Calculated properties

According to scalar-relativistic PBE0, the C–Ga pair (neutral atoms, isolated) (lowest electronic state found, relative to the separate atoms) (remark: not checked against measurements) has an E_int at R = 0.125 Å of 8948.5 eV, an E_int at R = 0.15 Å of 6460.3 eV, an E_int at R = 0.2 Å of 3660.4 eV, an E_int at R = 0.25 Å of 2270.4 eV, an E_int at R = 0.3 Å of 1517.3 eV and an E_int at R = 0.35 Å of 1067.7 eV. According to scalar-relativistic PBE0, the O–Cd pair (neutral atoms, isolated) (lowest electronic state found, relative to the separate atoms) (remark: not checked against measurements) has an E_int at R = 0.2 Å of 7258.7 eV, an E_int at R = 0.25 Å of 4494.1 eV, an E_int at R = 0.3 Å of 2933.7 eV, an E_int at R = 0.35 Å of 2016.1 eV, an E_int at R = 0.4 Å of 1445.3 eV and an E_int at R = 0.45 Å of 1059.1 eV. At the scalar-relativistic PBE0 level, the Kr–La pair (neutral atoms, isolated) (lowest electronic state found, relative to the separate atoms) (remark: not checked against measurements) shows an E_int at R = 0.8 Å of 591.1 eV, an E_int at R = 0.9 Å of 379.2 eV, an E_int at R = 1 Å of 255.1 eV, an E_int at R = 1.1 Å of 176.5 eV, an E_int at R = 1.2 Å of 124.0 eV and an E_int at R = 1.3 Å of 87.24 eV. According to scalar-relativistic CCSD(T), the Li–Ca pair (neutral atoms, isolated) (lowest electronic state found, relative to the separate atoms) (remark: not checked against measurements) has an E_int at R = 2.2 Å of 1.390 eV, an E_int at R = 2.4 Å of 0.758 eV, an E_int at R = 2.6 Å of 0.286 eV, an E_int at R = 2.8 Å of -0.004 eV and an E_int at R = 3 Å of -0.162 eV. According to scalar-relativistic MP2, the Be–Kr pair (neutral atoms, isolated) (lowest electronic state found, relative to the separate atoms) (remark: not checked against measurements) has an E_int at R = 0.35 Å of 901.5 eV, an E_int at R = 0.4 Å of 655.2 eV, an E_int at R = 0.45 Å of 480.2 eV, an E_int at R = 0.5 Å of 357.8 eV, an E_int at R = 0.6 Å of 211.0 eV and an E_int at R = 0.7 Å of 134.0 eV. According to scalar-relativistic r2SCAN, the As–Kr pair (neutral atoms, isolated) (lowest electronic state found, relative to the separate atoms) (remark: not checked against measurements) has an E_int at R = 0.3 Å of 7704.2 eV, an E_int at R = 0.35 Å of 5169.4 eV, an E_int at R = 0.4 Å of 3616.0 eV, an E_int at R = 0.45 Å of 2578.5 eV, an E_int at R = 0.5 Å of 1891.3 eV and an E_int at R = 0.6 Å of 1078.5 eV. At the scalar-relativistic CCSD(T) level, the Re–Pt pair (neutral atoms, isolated) (lowest electronic state found, relative to the separate atoms) (remark: not checked against measurements) shows an E_int at R = 0.45 Å of 7687.5 eV, an E_int at R = 0.5 Å of 5386.4 eV and an E_int at R = 1 Å of 306.3 eV. According to scalar-relativistic CCSD(T), an isolated pair of neutral Be and O atoms (lowest electronic state found, relative to the separate atoms) (remark: not checked against measurements; less sure, as one determinant describes the pair poorly) has an E_int at R = 0.07 Å of 4337.3 eV, an E_int at R = 0.1 Å of 2628.5 eV and an E_int at R = 0.125 Å of 1872.4 eV. At the scalar-relativistic Hartree-Fock level, the Co–Pt pair (neutral atoms, isolated) (lowest electronic state found, relative to the separate atoms) (remark: not checked against measurements; lacks spin-orbit coupling, which matters here) shows an E_int at R = 1 Å of 152.7 eV, an E_int at R = 1.1 Å of 96.05 eV, an E_int at R = 1.2 Å of 61.82 eV, an E_int at R = 1.3 Å of 40.34 eV, an E_int at R = 1.4 Å of 26.91 eV and an E_int at R = 1.5 Å of 17.49 eV. At the scalar-relativistic Hartree-Fock level, the Al–P pair (neutral atoms, isolated) (lowest electronic state found, relative to the separate atoms) (remark: not checked against measurements) shows an E_int at R = 0.125 Å of 9992.2 eV, an E_int at R = 0.15 Å of 7354.0 eV, an E_int at R = 0.2 Å of 4309.3 eV, an E_int at R = 0.25 Å of 2709.3 eV, an E_int at R = 0.3 Å of 1811.5 eV and an E_int at R = 0.35 Å of 1282.0 eV. At the scalar-relativistic PBE0 level, the Na–Sc pair (neutral atoms, isolated) (lowest electronic state found, relative to the separate atoms) (remark: not checked against measurements) shows an E_int at R = 0.4 Å of 1056.3 eV, an E_int at R = 0.45 Å of 764.7 eV, an E_int at R = 0.5 Å of 556.9 eV, an E_int at R = 0.6 Å of 313.1 eV, an E_int at R = 0.7 Å of 190.8 eV and an E_int at R = 0.8 Å of 125.1 eV. According to scalar-relativistic ωB97M-V, the Ge–Bi pair (neutral atoms, isolated) (lowest electronic state found, relative to the separate atoms) (remark: not checked against measurements) has an E_int at R = 0.35 Å of 9170.2 eV, an E_int at R = 0.4 Å of 6338.7 eV, an E_int at R = 0.45 Å of 4485.4 eV, an E_int at R = 0.5 Å of 3202.2 eV, an E_int at R = 0.6 Å of 1708.3 eV and an E_int at R = 0.7 Å of 984.7 eV. According to scalar-relativistic ωB97M-V, the C–Sn pair (neutral atoms, isolated) (lowest electronic state found, relative to the separate atoms) (remark: not checked against measurements) has an E_int at R = 0.15 Å of 9862.0 eV, an E_int at R = 0.2 Å of 5776.8 eV, an E_int at R = 0.25 Å of 3608.1 eV, an E_int at R = 0.3 Å of 2365.4 eV, an E_int at R = 0.35 Å of 1627.8 eV and an E_int at R = 0.4 Å of 1168.9 eV. According to scalar-relativistic LDA, the Be–Rb pair (neutral atoms, isolated) (lowest electronic state found, relative to the separate atoms) (remark: not checked against measurements) has an E_int at R = 0.35 Å of 928.6 eV, an E_int at R = 0.4 Å of 671.4 eV, an E_int at R = 0.45 Å of 491.7 eV, an E_int at R = 0.5 Å of 366.9 eV, an E_int at R = 0.6 Å of 217.4 eV and an E_int at R = 0.7 Å of 138.9 eV. According to scalar-relativistic LDA, the Ca–Ga pair (neutral atoms, isolated) (lowest electronic state found, relative to the separate atoms) (remark: not checked against measurements) has an E_int at R = 0.2 Å of 11390.4 eV, an E_int at R = 0.25 Å of 6941.5 eV, an E_int at R = 0.3 Å of 4476.5 eV, an E_int at R = 0.35 Å of 3047.8 eV, an E_int at R = 0.4 Å of 2174.7 eV and an E_int at R = 0.45 Å of 1590.0 eV. According to scalar-relativistic r2SCAN, the Se–Sn pair (neutral atoms, isolated) (lowest electronic state found, relative to the separate atoms) (remark: not checked against measurements) has an E_int at R = 2.2 Å of -4.500 eV.